{"compound": "Rh2PrP2", "space_group": "P4/nmm, #129", "method": "DFT (r2SCAN)", "energy of formation [eV per atom]": -1.2}